When Sr-site Na paired with Sr-site Na in tetragonal STO (I4/mcm) (charge -1, spin 1/2, about C1 symmetry, nucleus: Sr with 12 O at 2.59 to 2.93 Å, 2.79 Å from the atom with the most spin) is calculated with DFT-HSE06 (remark: this charge is never the stable one; some of the distortion may be the host's own; the isotropic part lacks core polarization), the ⁸⁷Sr A-tensor principal component with the smallest absolute value is 2.59 MHz, the ⁸⁷Sr A-tensor principal component (second largest in magnitude) is 2.93 MHz and the principal HFCC A(⁸⁷Sr), greatest in magnitude is 3.09 MHz.